Compound & Symmetry & Case & Functional & Remark & Result \\
\hline
moncheite (platinum ditelluride) & - & r2SCAN-relaxed structure & GGA-PBEsol & without dispersion, so weakly bound layers or chains may lie too far apart & mean Fermi velocity 6.35 ×10⁵ m/s \\
W (110), bare & - & reaction C5H13O2Si* + H2O → C5H14O3Si + H* at a full inhibitor layer of trimethoxy(propyl)silane (bound by Si(nPr)(OMe)3 → SiC5H13O2* + CH2O* + ½ H2; 2.0 per nm²), supercell area of 1.48 nm² & optB88-vdW//r²SCAN+rVV10 & r2SCAN+rVV10 missed its lab check on layers' densities and losses; other bonds change too; the reference surface relaxed to a lower form & reaction energy (from the separated reactants to the adsorbed products) -0.41 eV; reaction energy (from the separated reactants to the separated products) 0.28 eV; desorption energy of the gaseous product 0.69 eV \\
O vacancy near the interface of SiO$_2$ on both polar faces of 4H-SiC & - & 3.1 Å into the amorphous SiO2 from interface 1, the Si face, (0001), of 4H-SiC against SiO2, total charge 0, reaction: Si-Si + H2O → Si-OH + H-Si & r²SCAN+rVV10 & one path at one site in one model; a route with other bond changes is lower; more than one step, with one saddle converged; not checked against measurements & forward barrier 3.01 eV; reverse barrier 3.89 eV \\
the reaction SiO* → O* + Si* on Si-terminated Mo5Si3(110) & - & - & rev-vdW-DF2 & not checked against measurements & reaction energy (each species adsorbed separately) -0.19 eV \\
a-ZrO$_2$-coated a-SiO$_2$ & - & O atom (bonded to 2 Si at 1.70 to 1.71 Å and 1 Zr at 2.36 Å; 1.4 Å into the amorphous SiO2 from the interface) in a stack & r²SCAN ΔSCF on HSE06 geometries & atoms' shifts narrowly missed their lab check; one small model of the interface; includes this model's interface dipole & core-level O 1s binding-energy shift (relative to the mean line inside the amorphous ZrO2) 2.30 eV \\
breakup of surface-bound HCOOH into adsorbed HCO and OH fragments on the (111) face of rhodium already carrying 9.9 CO per square nanometer & - & A = 1.01 nm² & optB88-vdW//rev-vdW-DF2 & not checked against measurements & reaction energy (each species adsorbed separately) 0.83 eV \\
gas-phase reaction Ga(tBu)Cl2 → GaHCl2 + Me2C=CH2 & - & - & CCSD(T)//PBE0-D3(BJ) & not checked against measurements & reaction enthalpy at 298 K 102.9 kJ/mol \\
polar orthorhombic Pca2₁ ZrO$_2$ with Y on an Zr site paired with a vacant O site at the 180° domain wall on (100) & - & with the tetragonal pattern reversed and the polar layers in register, charge +1, defect at (0, 0, 0) and (0.25, -0.25, -0.25) of the non-polar parent's cell, 3-fold O site, one defect per 51 Å² of wall & PBEsol on r²SCAN+rVV10 geometries & not checked against measurements; uncorrected for its images' field, which can attract the wall & size of its energy difference between the two domains 0.096 eV \\
amorphous phase of In-Ga-Zn-O with 2:1:1 cation stoichiometry & - & In atom (neighbours O at 2.06, 2.14, 2.19, 2.28, 2.30 and 2.42 Å; nearest metal Zn at 3.03 Å), undefected host, quenched structure no. 4 & LAK ΔSCF on r²SCAN geometries & not checked against measurements; a learned potential made the glass & core-level In 3d binding-energy shift (relative to its element's mean in the defect-free film) 0.19 eV \\
gas-phase ligand exchange Ru(acac)2(CO)2 + Si2H6 → RuH(acac)(CO)2 + CH3C(O)CHC(CH3)OSiH2SiH3 & - & acac: acetylacetonate & transition-state theory with Eckart tunneling on r²SCAN-D4//ωB97X-D3(BJ) & not checked against measurements; part of the path wasn't followed, so the barrier may be higher & log10 of the rate constant in cm³ molecule⁻¹ s⁻¹ (100 °C, high-pressure limit) -31.3; log10 of the rate constant in cm³ molecule⁻¹ s⁻¹ (200 °C, high-pressure limit) -27.7; log10 of the rate constant in cm³ molecule⁻¹ s⁻¹ (300 °C, high-pressure limit) -25.4; log10 of the rate constant in cm³ molecule⁻¹ s⁻¹ (400 °C, high-pressure limit) -23.8 \\
clean AlN(10-10) & - & surface N atom (bonded to 3 Al, and to Al of the adsorbate; level with the adsorbate-free surface's top heavy atom; one of 2 alike) beside reacted AlCl3 (split into AlCl2 (on Al and N) and Cl (on Al)), at a coverage of 1.08/nm² & r²SCAN on r²SCAN+rVV10 geometries & other products may be lower & Bader charge of N (ground state) -2.39 e; Bader charge of N (with the core hole, counting its charge) -1.76 e; range of the initial-state N 1s shifts over the like atoms (highest less lowest) 0.23 eV \\
gallium zinc oxide (amorphous, 5 Ga per 1 Zn) & - & O atom (bonded to 3 Ga; 2.42 Å from the defect) at interstitial H (charge -1; as H on metal; nearest metals Ga at 1.7 Å, Ga at 2.0 Å, Ga at 2.2 Å, Ga at 2.7 Å and Ga at 2.9 Å) & LAK on r²SCAN geometries & such values missed their lab check; a learned potential made the glass; usually not the lowest form at this charge & quadrupole coupling C_Q of ¹⁷O 5.43 MHz \\
La$_2$BiN & P4/nmm, no. 129 & r2SCAN-relaxed structure & LAK + Boltzmann transport with a constant mean free path & the same calculation in r2SCAN missed its lab check; without dispersion, so weakly bound layers or chains may lie too far apart; its Fermi surface is small, so slight doping could change this greatly; it has a gap, or nearly one, in some functional, so may be no metal & ordinary weak-field Hall coefficient at 295 K (negative if electron-like) (field along a) 385 ×10⁻¹⁰ m³/C; ordinary weak-field Hall coefficient at 295 K (negative if electron-like) (field along c) -1410 ×10⁻¹⁰ m³/C; ordinary weak-field Hall coefficient at 295 K (negative if electron-like) (averaged over directions) -214 ×10⁻¹⁰ m³/C \\
the gas-phase dissociation SiH(NEt2) → Si(NEt2) + H & - & - & r²SCAN-D4//ωB97X-D3(BJ) & not checked against measurements & bond dissociation energy at 0 K 3.07 eV \\
amorphous InGaZnO4 & - & Ga atom (bonded to 4 O; 3.63 Å from the defect) at interstitial H (charge +1; as a hydroxyl; nearest metals Zn at 2.5 Å, In at 2.6 Å, Ga at 3.0 Å, In at 3.0 Å and In at 3.2 Å) & r2SCAN meta-GGA & such values missed their lab check; a learned potential made the glass; includes a lasting rearrangement of the glass & quadrupole coupling C_Q of ⁷¹Ga -20.7 MHz; field-gradient asymmetry η 0.75 \\
silanol-terminated α-quartz SiO$_2$(0001) slab (geminal SiOH: 9.7 nm⁻²) & - & Al atom (bonded to 2 C and Cl, and to O of the surface) of intact adsorbed AlMe2Cl, at a coverage of 0.70/nm² & r²SCAN on r²SCAN+rVV10 geometries & - & Bader charge of Al (ground state) 2.33 e; Bader charge of Al (with the core hole, counting its charge) 2.46 e; adsorbate's gain of Bader electrons with the core hole (which overstates the charge transfer) 0.13 \\
HfZrO4 & P-1 & La on Zr's site, an ordered alloy & DD-RSH-CAM & - & distance from the La atom to its nearest neighbour, O (charge +1) 2.23 Å; displacement of the La atom from the lattice site (charge +1) 0.21 Å; distance from the La atom to its nearest neighbour, O (charge -1) 2.24 Å; displacement of the La atom from the lattice site (charge -1) 0.11 Å \\
gaseous CHClI2 & - & name: chlorodiiodomethane & binary-encounter-Bethe (BEB) theory on Hartree-Fock orbitals with an ωB97M-V threshold & not checked against measurements & total electron-impact ionization cross section at 70 eV 15.2 Å²; total electron-impact ionization cross section at 100 eV 14.1 Å²; total electron-impact ionization cross section at 200 eV 10.5 Å²; total electron-impact ionization cross section at 500 eV 5.84 Å²; total electron-impact ionization cross section at 1000 eV 3.46 Å² \\
AlH2(acac) adsorbed on Al-terminated θ-CuAl2(001) & - & acac: acetylacetonate & rev-vdW-DF2 & the surface itself rearranges & zero-point energy change on adsorption 0 eV; net Bader charge on the adsorbate -1.82 e; work function change on adsorption (one adsorbate per 1.46 nm²) -0.40 eV; highest harmonic wavenumber of the adsorbate 3068 cm-1 \\
hydroxylated monoclinic-phase HfO$_2$ (001), bridging OH site density 7.6 per nm² & - & reaction O-HfCl3* + H2O → O-HfCl2(OH)* + HCl (co-reactant's ligand exchange; following O-H* + HfCl4 → O-HfCl3* + HCl; the grafted Hf is bonded to two O and one OH of the surface; one surface proton has also moved), surface supercell of 1.06 nm² & ωB97M-V//r²SCAN+rVV10 & not checked against measurements & adsorption energy before reaction (negative if bound) -1.19 eV; reaction energy (from the separated reactants to the separated products) 0.36 eV; reaction energy (from the separated reactants to the separated products, at the best site found) -0.09 eV \\
Mo(110)-(2×1) with 0.5 ML of O in threefold hollow sites & - & C atom (bonded to H and 2 C, and to 2 Mo of the surface) of intact adsorbed MgCp2, at a coverage of 0.89/nm² & r²SCAN ΔSCF on r²SCAN+rVV10 geometries & not checked against measurements; partly dissociated, with a bond stretched by over 18% & core-level C 1s binding-energy shift (relative to C bonded to H, 2 C and Mg in gaseous MgCp2, after adding the adsorbate-free surface's work function) -0.80 eV; initial-state part of the C 1s shift (relative to C bonded to H, 2 C and Mg in gaseous MgCp2, after adding the adsorbate-free surface's work function) 1.67 eV; final-state (screening) part of the C 1s shift (relative to C bonded to H, 2 C and Mg in gaseous MgCp2, after adding the adsorbate-free surface's work function) -2.47 eV \\
Ni3CdN & Pm-3m & r2SCAN structure & LAK & - & product ρλ of resistivity and mean free path (constant mean free path) 13.3 ×10⁻¹⁶ Ω m² \\
SiH$_3$F* dissociation to SiH$_2$F* + H* on Ni-terminated δ-Ni$_2$Si(100) (cell axes ordered b < a < c) & - & - & rev-vdW-DF2 & not checked against measurements & reaction energy (each species adsorbed separately) -0.37 eV \\
amorphous TiO2 with 4.1 OH per nm² & - & reaction MoCl5 → MoCl4* + Cl* at a full inhibitor layer of (dimethylamino)trimethylsilane (bound by SiMe3(NMe2) + H* → SiC3H9* + C2H7N; 3.4 per nm²), less one molecule per cell,, 1.46 nm² cell, gas at 10 Pa & transition-state theory on optB88-vdW//r²SCAN+rVV10 & not checked against measurements; a product has no bond to the surface, and might desorb; from a constrained structure, not a true saddle; one patch of a glass that a learned potential made; the product can fall back, so it assumes a further step that takes 1 s; with estimated vibrations & log10 of the net rate per site in s⁻¹, ignoring competing reactions (250 °C) -2.5; log10 of the net rate per site in s⁻¹, ignoring competing reactions (400 °C) -5.1; log10 of the net rate per site in s⁻¹, ignoring competing reactions (550 °C) -6.7 \\